Simulation summary

InGaZnO4 (amorphous, low density, 4.75 g/cm³), Ga atom (bonded to 4 O at 1.78 to 1.93 Å), non-defective cell, melt-quench realization 3 / r2SCAN with semicore states (remark: such values missed their lab check; a learned potential made the glass) / quadrupole coupling C_Q of ⁷¹Ga 27.7 MHz